First-principles data

Compound & System & Functional & Remark & E$_{ads}$ (negative for stable adsorption) [eV] \\
\hline
SbCl$_3$ on hydroxylated α-cristobalite SiO$_2$(101) with 4.9 Q3 silanols per nm² & coverage 0.61 × 10¹⁴ cm⁻², molecular state & HSE06-D3//r²SCAN+rVV10 & the same calculation in r2SCAN+rVV10 missed its lab check & -0.81 \\